Q: What does HSE06 give for V6Si4O13F2 in P-1, No. 2?
A: The theoretical smallest direct band-gap energy Eg,dir is 3.65 eV.

Task: estimate the r²SCAN result for ordered Sc0.5Ga0.5N in Pmn2_1, No. 31.
Answer: theoretical smallest direct band-gap energy Eg,dir 0.67 eV

Task: estimate the HSE06 result for As2Te3 in I2_13, No. 199.
Answer: theoretical smallest direct band-gap energy Eg,dir 2.12 eV
In experiments on As2Te3 (C2/m), the band gap is 1.0 eV (298 K).

Q: What does HSE06 give for TlFeTe2 in P2_1/c, No. 14?
A: The theoretical smallest direct band-gap energy Eg,dir is 1.18 eV and the theoretical SOC-corrected band gap is 1.13 eV.
When TlFeTe2 (phase not stated) is measured, the band gap is 0.42 eV (electrical conductivity vs temperature).

Task: estimate the HSE06 result for Li3FeN2 in P-4m2.
Answer: theoretical smallest direct band-gap energy Eg,dir 3.12 eV

Task: estimate the HSE06 result for MnAl2VSe5 in Cm, No. 8.
Answer: theoretical smallest direct band-gap energy Eg,dir 1.89 eV

Q: What does r²SCAN give for ZnGa2SnO6 in P6_3mc, No. 186 (ISPIN = 1)?
A: The theoretical smallest direct band-gap energy Eg,dir is 2.44 eV.

Q: What does r²SCAN+U give for CoGaO3 in R-3, No. 148 (ISPIN = 1)?
A: The theoretical smallest direct band-gap energy Eg,dir is 2.93 eV.

Q: What does r²SCAN+rVV10 give for Sc2Ge2Te5 in P1, No. 1?
A: The theoretical smallest direct band-gap energy Eg,dir is 0.71 eV.

Q: What does HSE06 give for CsRb2TlAt4 in R-3m?
A: The theoretical smallest direct band-gap energy Eg,dir is 3.50 eV.

Task: estimate the HSE06 result for SrCu2O2 in I4_1/amd, No. 141.
Answer: theoretical smallest direct band-gap energy Eg,dir 3.12 eV
Experiment gives it an optical gap of 3.3 eV (tetragonal, direct, approximate).

Q: What does HSE06 give for SrMn2GaAsO3 in I4mm, No. 107?
A: The theoretical smallest direct band-gap energy Eg,dir is 1.39 eV.

Task: estimate the r²SCAN+rVV10 result for Tl4O(CO3) in Pc, No. 7.
Answer: theoretical smallest direct band-gap energy Eg,dir 1.73 eV

Q: What does HSE06 give for Mg2TeSe in Pna21?
A: The theoretical smallest direct band-gap energy Eg,dir is 3.36 eV and the ρ is 3.55 g/cm3.

Task: estimate the HSEsol result for CsBPO4F in P3, No. 143.
Answer: theoretical smallest direct band-gap energy Eg,dir 8.16 eV, ρ 3.70 g/cm3 and E_compound − E_competing phases 24 meV/atom

Q: What does r²SCAN give for Mg3Mn2N4 in Cmcm, No. 63?
A: The theoretical smallest direct band-gap energy Eg,dir is 1.52 eV.